Simulation summary

Within r²SCAN on HSE06 geometries, Ge on Zr's site next to Ge on Zr's site in monoclinic ZrO2 [P21/c] (charge -1, spin 1/2, about C1 symmetry, nucleus: Zr with 7 O at 2.05 to 2.27 Å, 3.64 Å from the atom with the most spin) (remark: this charge is never the stable one; the isotropic part lacks core polarization; in a test radical the isotropic part was over 25% off the all-electron value) is found to have an axial ⁹¹Zr hyperfine coupling b (A∥ = a + 2b) of -1.16 MHz.
The W–Y complex (W$_{\mathrm{Hf}}$–Y$_{\mathrm{Hf}}$) in ordered Hf$_{0.5}$Zr$_{0.5}$O$_{2}$ [Pc] (polar orthorhombic phase, Hf and Zr in alternate (001) planes, charge 0, spin 1/2, about C1 symmetry, nucleus: Zr with 7 O at 2.03 to 2.27 Å, 3.49 Å from the atom with the most spin) was studied in DFT-HSE06 (remark: hardly checked against measurements for such a metal; the isotropic part lacks core polarization), where its axial ⁹¹Zr hyperfine coupling b (A∥ = a + 2b) equals 0.34 MHz.